Calculated properties

Ce2Nb4O13 in No. 139 by a learned potential, on a structure that the potential relaxed and DFT didn't → volume after relaxation with a machine-learning interatomic potential instead of DFT 12.79 Å³/atom, E_f (MLIP energy and geometry, not DFT-relaxed) -3.136 eV per atom, ML-potential decomposition energy (negative if stable, structure relaxed by the potential and not by DFT) 84 meV atom⁻¹
LaZnSn in No. 194 by r2SCAN → magnetic moment 0.00 μB per atom
TeSe in No. 1 by r2SCAN+rVV10 → ΔH_f -0.01 eV per atom
elpasolite Rb2KCrF6 by r2SCAN+U → maximum local magnetic moment 2.41 Bohr magnetons, magnetisation μ_0M 0.20 T, ferromagnetic stabilization energy relative to the lowest competing magnetic order 0.0 meV per magnetic atom
TiNi8 in No. 139 by r2SCAN → density ρ 8.75 g/cm^3, energy above the convex hull of competing phases 31 meV atom⁻¹, cohesive energy E_c 4.83 eV per atom, density of states at the Fermi level 0.81 per eV per atom
Sc2Ti5B8O2 in No. 71 by r2SCAN → magnetic moment 0.00 μB per atom
NaYB2C6 in No. 187 by r2SCAN → ΔH_f -0.07 eV per atom
Sr5Cu2F12 in No. 21 by HSE06 → calculated minimum direct band gap 2.92 eV
SrBeO2 in I-42d by r2SCAN → density ρ 4.75 g/cm^3, energy above the convex hull of competing phases 179 meV atom⁻¹, cohesive energy E_c 5.62 eV per atom
Li2Hg3S4 in No. 2 by PBEsol, on the structure from r2SCAN+rVV10, of the electrons alone → n (PBEsol) 2.623, PBEsol birefringence 0.539
antiperovskite Sc3InN in Pm-3m by r2SCAN → magnetic moment 0.00 μB per atom
CoFeF6 in No. 14, element: Co by PBEsol+U+V (U and V by linear response) → highest PBEsol+U+V on-site magnetic moment 3.97 Bohr magnetons
Ca(SH)Br in No. 186 by G0W0@r2SCAN → calculated difference between the direct and fundamental G0W0 band gaps without excitonic effects 0.00 eV
Mn2O3 in No. 60 by r2SCAN+rVV10 → density ρ 5.37 g/cm^3, cohesive energy E_c 5.16 eV per atom; vs experiment: Mn2O3 (phase not stated): density = 4810 kg/m³, cohesive energy = 4.71 eV per atom (heats of formation)
glaserite-type K3ScV2O8, ion: K, by: vacancy, directions: 3 by a learned potential (on structures that it relaxed and DFT didn't) → activation energy for potassium migration in all three dimensions by the vacancy mechanism, from a machine-learned interatomic potential 3.01 eV
Sc3CoNi2Sb3 in No. 119 by PBE → ΔH_f -0.82 eV per atom
LiYTiO4 in No. 57 by r2SCAN → atomic volume 11.4 Å³/atom
KLu2F7 in Cmmm by r2SCAN → atomic volume 16.1 Å³/atom
MnFe2O4 in No. 74 by HSE06 → magnetic moment 0.71 μB per atom; vs experiment: MnFe2O4 (spinel, Fd-3m): saturation moment per atom = 0.714 μB
NbVCl6 in No. 162 by r2SCAN+U+rVV10 → ΔH_f -1.52 eV per atom
VCuZn2Ga2 in P4/mmm by r2SCAN → density ρ 7.79 g/cm^3, energy above the convex hull of competing phases 76 meV atom⁻¹, cohesive energy E_c 2.98 eV per atom, density of states at the Fermi level 0.25 per eV per atom
Na2Ni3O6 in C2/m by r2SCAN+U → maximum local magnetic moment 0.97 Bohr magnetons, magnetisation μ_0M 0.00 T, ferromagnetic stabilization energy relative to the lowest competing magnetic order -6 meV per magnetic atom
PbNi2TeO6 in Cmcm by HSE06 → calculated minimum direct band gap 3.99 eV
tavorite-type Fe(SO4)(OH) by r2SCAN+rVV10 → atomic volume 10.7 Å³/atom